Simulation summary

HSE06 gives the Mo<sub>3</sub>RbSe<sub>3</sub> (0001) surface in P6<sub>3</sub>/m (8.9 Å film) an ionisation energy of 4.72 eV.
PBEsol gives the CoHfNiZr (1 1 0) surface in Amm2 (7.6 Å film) an E<sub>surf</sub> of 2.02 J m-2.